Calculated properties

Sb interstitial in a-Mo2C, optimized from starting points in the largest free-volume pockets, avg. over sites by r2SCAN (remark: not checked against measurements; a learned potential made the glass) -> solution energy (against bulk Sb) 1.70 eV
Mo3Si (Pm-3n), vanadium substitutional on Si, element-rich limits at μ_i = μ_i(pure element) or where a vacancy formation energy reaches zero, other compounds neglected by PBEsol on r2SCAN geometries (remark: not checked against measurements) -> solution energy (Mo-rich, V from bulk V) 0.22 eV, solution energy (Si-rich, V from bulk V) 1.70 eV
Ru2Al3 (I4/mmm), Nb on Al's site, the lowest of the inequivalent sites, rich limits set by the pure elements or spontaneous vacancies, ignoring other compounds by RPBE on r2SCAN geometries (remark: not checked against measurements) -> solution energy (Ru-rich, Nb from bulk Nb) -0.98 eV, solution energy (Al-rich, Nb from bulk Nb) 0.14 eV
an extra Zn atom in amorphous La2O3, charge 0, mean over cells' lowest sites by PBEsol on r2SCAN geometries (remark: not checked against measurements; a learned potential made the glass; charge or spin leaves the guest in some cells; the glass settled further in some cells) -> solution energy (against bulk Zn) 1.16 eV, solution energy (against a free Zn atom) -0.42 eV
ZrC (Fm-3m), point defect Rh_{Zr}, element-rich limits at μ_i = μ_i(pure element) or where a vacancy formation energy reaches zero, other compounds neglected by PBEsol on r2SCAN geometries (remark: not checked against measurements) -> solution energy (Zr-rich, Rh from bulk Rh) 3.60 eV, solution energy (C-rich, Rh from bulk Rh) 2.63 eV
ZrSi2 (Cmcm), point defect Cu_{Zr}, element-rich limits at μ_i = μ_i(pure element) or where a vacancy formation energy reaches zero, other compounds neglected by optB86b-vdW on r2SCAN geometries (remark: not checked against measurements) -> solution energy (Zr-rich, Cu from bulk Cu) 3.61 eV, solution energy (Si-rich, Cu from bulk Cu) 1.60 eV
Ti3SiC2 (P63/mmc), Au on C's site by r2SCAN (remark: not checked against measurements) -> solution energy (against bulk Au and diamond) 5.77 eV
Si interstitial in a-Ni50Ta50, optimized from starting points in the largest free-volume pockets, avg. over sites by r2SCAN (remark: not checked against measurements; a learned potential made the glass) -> solution energy (against bulk Si) -0.68 eV
Cr interstitial in a-Si3N4, charge state q = +3, electron chemical potential at midgap, average over the cells' most stable sites by r2SCAN (remark: not checked against measurements; a learned potential made the glass; the guest binds to a flaw of the glass in some cells; the glass settled further in some cells) -> solution energy (against bulk Cr) 2.39 eV, solution energy (against a free Cr atom) -1.10 eV
Ag (Fm-3m), point defect Cd_{Ag} by r2SCAN (remark: not checked against measurements) -> solution energy (against bulk Cd) -0.20 eV
VC (Fm-3m), fluorine trapped by the carbon vacancy, F with 6 V and 12 C neighbors, incl. vacancy formation, μ_F from HF with H2 released, μ_C from pure C by RPBE on rescaled r2SCAN geometries (remark: not checked against measurements; run without spin, though r2SCAN would give the crystal moments) -> solution energy (without zero-point energy) -0.06 eV, solution energy (with zero-point energy from r2SCAN) -0.12 eV
TiB2 (P6/mmm), point defect Ta_{i} by PBEsol on r2SCAN geometries (remark: not checked against measurements; may not be converged with the cell's size; it pushes an atom of Ti off its site) -> solution energy (against bulk Ta) 11.33 eV
NbC (Fm-3m), point defect Be_{Nb} by RPBE on r2SCAN geometries (remark: not checked against measurements; the ideal crystal is unstable in this method) -> solution energy (against bulk Be and bulk Nb) 3.03 eV
WN (Pm-3m), point defect Re_{i} by PBEsol on r2SCAN geometries (remark: not checked against measurements; it pushes an atom of W off its site) -> solution energy (against bulk Re) 1.17 eV
PtAl2 (Fm-3m), point defect Ca_{Al} by optB86b-vdW on r2SCAN geometries (remark: not checked against measurements) -> solution energy (against bulk Ca and bulk Al) 0.98 eV
RuTi (Pm-3m), point defect N_{i}, lowest-energy site, N coordinated by 2 Ru and 4 Ti, relative to gas-phase N2 by r2SCAN+rVV10 on rescaled r2SCAN geometries (remark: not checked against measurements) -> solution energy (without zero-point energy) -0.30 eV, solution energy (with zero-point energy from r2SCAN) -0.27 eV
Co (P63/mmc), bound vacancy–phosphorus pair, FM, P coordinated by 12 Co, including the vacancy formation energy, relative to P2 gas by RPBE (remark: not checked against measurements) -> solution energy (without zero-point energy) -1.17 eV, solution energy (with zero-point energy) -1.16 eV
an extra Ni atom in amorphous Zn2SiO4, charge -1, Fermi level at mid-gap, mean over cells' lowest sites by r2SCAN+rVV10 on r2SCAN geometries (remark: not checked against measurements; a learned potential made the glass) -> solution energy (against bulk Ni) 2.80 eV, solution energy (against a free Ni atom) -2.05 eV
TiSi2 (Cmcm), point defect Mo_{Ti}, element-rich limits at μ_i = μ_i(pure element) or where a vacancy formation energy reaches zero, other compounds neglected by RPBE on r2SCAN geometries (remark: not checked against measurements) -> solution energy (Ti-rich, Mo from bulk Mo) 1.03 eV, solution energy (Si-rich, Mo from bulk Mo) -0.35 eV
interstitial Pt atom in amorphous hydrogenated silicon carbonitride, a-SiCN:H, containing 39 at.% H, charge state q = -1, electron chemical potential at midgap, average over the cells' most stable sites by PBEsol on r2SCAN geometries (remark: not checked against measurements; the glass is a bond-switching model) -> solution energy (against bulk Pt) 1.85 eV, solution energy (against a free Pt atom) -4.56 eV
WC (P-6m2), Ga on W's site, rich limits set by the pure elements or spontaneous vacancies, ignoring other compounds by RPBE on r2SCAN geometries (remark: not checked against measurements) -> solution energy (W-rich, Ga from bulk Ga) 4.66 eV, solution energy (C-rich, Ga from bulk Ga) 4.25 eV
TiSi (Pnma), point defect Cu_{Si} by PBEsol on r2SCAN geometries (remark: not checked against measurements) -> solution energy (against bulk Cu and bulk Si) 1.42 eV
Zn_i in a-SiBCN:H (8% H), charge state q = +2, electron chemical potential at midgap, average over the cells' most stable sites by r2SCAN+rVV10 on r2SCAN geometries (remark: not checked against measurements; the glass is a bond-switching model; charge or spin leaves the guest in some cells; the guest binds to a flaw of the glass in some cells; the glass settled further in some cells) -> solution energy (against bulk Zn) 1.11 eV, solution energy (against a free Zn atom) -0.58 eV
Ta2AlC (P63/mmc), La on Al's site by r2SCAN (remark: not checked against measurements) -> solution energy (against bulk La and bulk Al) 3.61 eV